DFT results

At the r²SCAN level, chromium(II) sulfide in P6_3/mmc shows a magnetic moment of 0.00 μB/atom.
At the r²SCAN+rVV10 level, Li2ZnTe2 in Ibam shows a volume of 23.7 Å³/atom.